First-principles data

- melt-quenched amorphous InGaZnO4 (quench rate 270 K/ps), Ga atom (bonded to 4 O; 3.34 Å from the defect) at interstitial H (charge -1; as H on metal; nearest metals Zn at 1.6 Å, In at 1.8 Å, Zn at 3.0 Å, Ga at 3.2 Å and In at 3.3 Å): r2SCAN (remark: such values missed their lab check; a learned potential made the glass; usually not the lowest form at this charge; includes a lasting rearrangement of the glass) ⁷¹Ga C_Q 26.3 MHz, electric field gradient asymmetry parameter 0.76